Computed values

[r2SCAN] powellite (CaMoO4), (001) surface plane, 5.7 Å film: electron affinity = 3.63 eV